PtNiSi4 (#166), at 2 GPa
functional: rVV10
DOS within ~0.2 eV of EF: 0.322 states/eV per atom

NiAuZn2Ge2 (#160)
functional: DFT-PBE
DOS within ~0.2 eV of EF: 0.375 states/eV per atom